Simulation summary

r2SCAN+rVV10 run on Na2Pb3Br8 (R-3m), (11-23) surface plane finished: E_surf = 0.2 J m-2
r²SCAN run on Y6WO12 (R-3) finished: bulk modulus = 156 GPa